When MoOF4 adsorbed on a full inhibitor layer of butanethiol (bound by BuSH → C4H9S* + ½ H2; 5.6 per nm²) on bare TiN(100) (1.78 nm² cell) is calculated with optB88-vdW//r²SCAN+rVV10 (remark: not checked against measurements; its electronic state is in doubt; the adsorbed precursor is ionized, so this holds only at about one per cell; the reference layer relaxed to a lower form), the molecular adsorption energy (negative if bound) is -0.74 eV.
We ran DFT (r2SCAN) on an O atom (bonded to 2 Ga and 1 Zn; 2.63 Å from the defect) at interstitial H (charge +1; as a hydroxyl; nearest metals Ga at 2.3 Å, Ga at 2.4 Å, Ga at 2.6 Å, Zn at 2.7 Å and In at 2.7 Å) in amorphous indium gallium zinc oxide with an atomic ratio of In:Ga:Zn = 2:2:1 (remark: such values missed their lab check; a learned potential made the glass) and found that its ¹⁷O QCC (C_Q) is 4.93 MHz and its quadrupolar asymmetry is 0.65.
We ran PBEsol on HSE06 geometries on the model's 23 Al atoms bonded to five O in the amorphous Al2O3 in a stack of a-Al$_2$O$_3$-coated a-InGaZnO$_4$ (remark: atoms' shifts narrowly missed their lab check; one small model of the interface; the frozen core made Al's shifts 12% off in test molecules) and found that its site-averaged Al 2p XPS binding energy shift from the mean peak position inside the amorphous Al$_2$O$_3$ (initial-state approximation) is 0.07 eV, its lower end of the range of initial-state Al 2p binding energy shifts from the average line inside the amorphous Al$_2$O$_3$ is -0.77 eV and its highest initial-state Al 2p binding energy shift with respect to the average inside the a-Al$_2$O$_3$ is 0.80 eV.
We ran ωB97X-D3(BJ) on gaseous Si(iPr)4 (name: tetraisopropylsilane) and found that its Si Hirshfeld charge is 0.36 e and its Hirshfeld charge on each isopropyl ligand is -0.09 e.
When a surface Ru atom (bonded to H, 6 Al and 4 Ru; 0.1 Å above the adsorbate-free surface's top heavy atom; one of 2 alike) beside intact adsorbed GaEt3 on clean RuAl(110) surface (adsorbate coverage of 1.00 per nm²) is calculated with r²SCAN ΔSCF on r²SCAN+rVV10 geometries (remark: its lab check passed, but had no case like this; partly dissociated, with a bond stretched by over 18%; its calibration, in a metal, may not carry over; at best metastable, as a reacted form is lower), the E$_B$(Ru 3d5/2) (E$_F$ = 0, calibrated to one experimental line) is 278.56 eV.
We ran CCSD(T)//ωB97X-D3(BJ) on gaseous NbH5 (name: niobium pentahydride) (remark: not checked against measurements) and found that its IP_vert is 11.13 eV, its adiabatic ionisation energy to the rearranged cation is 7.83 eV, its EA_v is 1.44 eV, its electron affinity E(optimized neutral) − E(optimized anion) is 1.72 eV and its negative-ion vertical detachment energy is 1.86 eV.
We ran LAK on r²SCAN geometries on an O atom (bonded to 3 In and 1 Zn; 2.56 Å from the defect) at an O vacancy (charge 0; the missing O was bonded to 1 In, 1 Ga and 2 Zn; nearest metals Zn at 1.7 Å, Zn at 1.7 Å, Ga at 1.7 Å, In at 2.4 Å and In at 3.4 Å) in amorphous InGaZnO4 (cooled at 270 K/ps) (remark: such values missed their lab check; a learned potential made the glass; includes a lasting rearrangement of the glass) and found that its ¹⁷O QCC (C_Q) is 1.76 MHz.
We ran DD-RSH-CAM on Ta on the Al site ($\mathrm{Ta_{Al}}$) in zincblende AlP (remark: spin-orbit coupling matters here, and is left out; less sure for a partly filled d or f shell) and found that its (+2/+1) double donor level above the valence band is 0.77 eV, its (+2/+1) double donor level below the conduction band is 1.72 eV, its (+1/0) donor level above the valence band is 1.39 eV and its (+1/0) donor level below the conduction band is 1.10 eV.